{"compound": "Ca2InN2", "space_group": "C2/m, no. 12", "method": "r²SCAN", "minimum indium–nitrogen bond distance d_min [Å]": 2.14, "minimum calcium–nitrogen bond distance d_min [Å]": 2.36}
{"compound": "K3CeCd2O6", "space_group": "C2/m", "method": "r²SCAN", "minimum cerium–oxygen bond distance d_min [Å]": 2.24, "minimum cadmium–oxygen bond distance d_min [Å]": 2.27, "minimum potassium–oxygen bond distance d_min [Å]": 2.72}
{"compound": "Cs2US2Cl2", "space_group": "I4/mmm, no. 139", "method": "r2SCAN+rVV10", "minimum uranium–sulfur bond distance d_min [Å]": 2.65, "minimum uranium–chlorine bond distance d_min [Å]": 2.77, "minimum cesium–chlorine bond distance d_min [Å]": 3.47}
{"compound": "titanium difluoride (TiF2)", "space_group": "Pc, no. 7", "method": "r2SCAN+U+rVV10", "minimum titanium–fluorine bond distance d_min [Å]": 2.09}
{"compound": "Ca5Sn2As", "space_group": "I4/mcm, no. 140", "method": "r²SCAN", "smallest tin–tin separation d_min [Å]": 2.88, "minimum calcium–tin bond distance d_min [Å]": 3.16, "minimum calcium–arsenic bond distance d_min [Å]": 3.34}
{"compound": "BaMg2IrGa", "space_group": "P4/mmm, no. 123", "method": "r²SCAN", "minimum iridium–gallium bond distance d_min [Å]": 2.43, "minimum magnesium–iridium bond distance d_min [Å]": 2.54, "minimum barium–magnesium bond distance d_min [Å]": 3.52}
{"compound": "SrLa2C", "space_group": "P-3m1", "method": "r²SCAN", "minimum lanthanum–carbon bond distance d_min [Å]": 2.65, "smallest strontium–strontium separation d_min [Å]": 3.88}
{"compound": "C6H3ClN3S2Se2", "space_group": "P212121, no. 19", "method": "r2SCAN+rVV10", "minimum carbon–hydrogen bond distance d_min [Å]": 1.09, "minimum carbon–nitrogen bond distance d_min [Å]": 1.31, "smallest carbon–carbon separation d_min [Å]": 1.38, "minimum nitrogen–sulfur bond distance d_min [Å]": 1.65, "minimum carbon–chlorine bond distance d_min [Å]": 1.72, "minimum carbon–selenium bond distance d_min [Å]": 1.87}